Computed values

- molybdenum [Im-3m, cubic], ordered alloy with Au on 1 of 16 Mo sites, Mo<sub>15</sub>Au cell in Pm-3m, no net charge, uniaxial-stress tension in [100], other stress components zero: RPBE true tensile stress (at 12.5% tensile strain) 18.2 GPa, true tensile stress (at 15% tensile strain) 17.1 GPa
- cubic zirconium(III) nitride [Fm-3m, cubic], one-dimensional strain normal to (111), laterally clamped: DFT-r2SCAN (remark: past the first instability in r2SCAN) true tensile stress (at 18% tensile strain) 55.7 GPa, true tensile stress (at 21% tensile strain) 61.7 GPa, true tensile stress (at 24% tensile strain) 66.9 GPa, true tensile stress (at 27% tensile strain) 71.6 GPa, true tensile stress (at 30% tensile strain) 75.6 GPa, true tensile stress (at 33% tensile strain) 78.9 GPa
- hexagonal carborundum [P6<sub>3</sub>mc, hexagonal], B4 structure, tensile axis ∥ [10-10], uniaxial stress state: DFT-r2SCAN true tensile stress (at 1% tensile strain) 5.04 GPa, true tensile stress (at 2.5% tensile strain) 12.4 GPa, true tensile stress (at 5% tensile strain) 23.7 GPa, true tensile stress (at 7.5% tensile strain) 33.7 GPa, true tensile stress (at 10% tensile strain) 42.2 GPa, true tensile stress (at 12.5% tensile strain) 49.0 GPa
- SnS2 [P-3m1], 1T polytype, in tension along [0001], other stresses relaxed: r²SCAN+rVV10 true tensile stress (at 1% tensile strain) 0.25 GPa, true tensile stress (at 2.5% tensile strain) 0.58 GPa, true tensile stress (at 5% tensile strain) 0.94 GPa, true tensile stress (at 7.5% tensile strain) 1.12 GPa, true tensile stress (at 8.8% tensile strain) 1.23 GPa, true tensile stress (at 9.4% tensile strain) 1.24 GPa
- cubic ruthenium monosilicide [Pm-3m, cubic], constant hydrostatic P = 4 GPa, tension ∥ [111], other σ<sub>ij</sub> relaxed, σ and ε referenced to the state under P alone: DFT-PBEsol (remark: past the first instability in r2SCAN) true tensile stress (at 10% tensile strain) 18.3 GPa, true tensile stress (at 12.5% tensile strain) 20.6 GPa, true tensile stress (at 15% tensile strain) 22.1 GPa, true tensile stress (at 17.5% tensile strain) 23.0 GPa, true tensile stress (at 20% tensile strain) 23.5 GPa, true tensile stress (at 22.5% tensile strain) 23.7 GPa
- ZrO2 [P21/c], baddeleyite structure, axes a < b < c, β = 99°, in tension along [100], other stresses relaxed: RPBE true tensile stress (at 1% tensile strain) 2.17 GPa, true tensile stress (at 2.5% tensile strain) 5.42 GPa, true tensile stress (at 3.8% tensile strain) 8.01 GPa, true tensile stress (at 4.4% tensile strain) 9.25 GPa, true tensile stress (at 5% tensile strain) 10.5 GPa, true tensile stress (at 5.6% tensile strain) 11.5 GPa
- hexagonal zinc monoxide [P6<sub>3</sub>mc, hexagonal], WZ structure, constant hydrostatic P = 8 GPa, tension ∥ [2-1-10], other σ<sub>ij</sub> relaxed, σ and ε referenced to the hydrostatic state at P: RPBE true tensile stress (at 15% tensile strain) 12.2 GPa, true tensile stress (at 16.2% tensile strain) 12.4 GPa, true tensile stress (at 17.5% tensile strain) 12.2 GPa
- germanium [Fd-3m, cubic], ordered alloy with Sb on 1 of 16 Ge sites, neutral Ge<sub>15</sub>Sb supercell, space group R3m, uniaxial tension along [111], all other stress components relaxed: DFT-r2SCAN true tensile stress (at 1% tensile strain) 0.60 GPa, true tensile stress (at 2.5% tensile strain) 2.11 GPa, true tensile stress (at 5% tensile strain) 4.57 GPa, true tensile stress (at 7.5% tensile strain) 6.79 GPa, true tensile stress (at 10% tensile strain) 8.75 GPa, true tensile stress (at 12.5% tensile strain) 10.3 GPa
- cubic platinum dialuminide [Fm-3m, cubic], CaF2-type, tensile loading along [100] at a fixed hydrostatic tensile stress of 2 GPa, remaining stresses relaxed, σ and ε referenced to the hydrostatic state: RPBE (remark: past the first instability in r2SCAN) true tensile stress (at 10% tensile strain) 6.73 GPa, true tensile stress (at 12.5% tensile strain) 8.25 GPa, true tensile stress (at 15% tensile strain) 10.0 GPa, true tensile stress (at 17.5% tensile strain) 11.7 GPa, true tensile stress (at 20% tensile strain) 13.5 GPa, true tensile stress (at 22.5% tensile strain) 15.5 GPa
- wolfram [Im-3m, cubic], ordered alloy with P on 1 of 16 W sites, W<sub>15</sub>P cell in Pm-3m, no net charge, uniaxial-stress tension in [100], other stress components zero: DFT-PBEsol true tensile stress (at 1% tensile strain) 3.34 GPa, true tensile stress (at 2.5% tensile strain) 7.94 GPa, true tensile stress (at 5% tensile strain) 14.3 GPa, true tensile stress (at 7.5% tensile strain) 19.3 GPa, true tensile stress (at 10% tensile strain) 22.6 GPa, true tensile stress (at 12.5% tensile strain) 24.0 GPa
- cubic zinc monosulfide [F-43m, cubic], stretched along [100], otherwise unconstrained: DFT-r2SCAN (remark: past the first instability in r2SCAN) true tensile stress (at 32.5% tensile strain) 25.7 GPa, true tensile stress (at 35% tensile strain) 27.3 GPa, true tensile stress (at 37.5% tensile strain) 28.7 GPa, true tensile stress (at 40% tensile strain) 29.8 GPa, true tensile stress (at 42.5% tensile strain) 30.7 GPa, true tensile stress (at 45% tensile strain) 31.4 GPa
- cubic indium monoarsenide [F-43m, cubic], one-dimensional strain normal to (110), laterally clamped: DFT-r2SCAN true tensile stress (at 18% tensile strain) 10.7 GPa, true tensile stress (at 21% tensile strain) 11.2 GPa, true tensile stress (at 24% tensile strain) 11.3 GPa, true tensile stress (at 27% tensile strain) 11.3 GPa, true tensile stress (at 30% tensile strain) 11.1 GPa
- Ru [Fm-3m], under a constant hydrostatic pressure of 8 GPa, in tension along [100], other stresses relaxed, stress and strain counted from the hydrostatic state: RPBE true tensile stress (at 1% tensile strain) 3.26 GPa, true tensile stress (at 2.5% tensile strain) 8.02 GPa, true tensile stress (at 5% tensile strain) 16.2 GPa, true tensile stress (at 7.5% tensile strain) 24.0 GPa
- copper [Fm-3m, cubic], ordered alloy with Au on 1 of 16 Cu sites, neutral Im-3m Cu<sub>15</sub>Au cell, [110] uniaxial tensile loading, all other stresses relaxed to zero: RPBE true tensile stress (at 10% tensile strain) 3.60 GPa